DFT results

Q: What does DFT (r2SCAN) give for Ag$_{3}$NSeO$_{3}$ (#161) (T = 300 K)?
A: The κ$_{ph}$ is 0.86 W/mK, the lattice thermal conductivity κ$_{pure}$ of isotopically pure material is 0.86 W/mK, the κ$_{lat}$ (grain size 100 nm) is 0.80 W/mK, the phononic thermal diffusivity is 0.38 mm²/s, the C$_{V}$/V is 2.25 MJ/(m³ K) and the C$_{v}$-weighted anharmonic phonon linewidth as % of frequency is 4.8.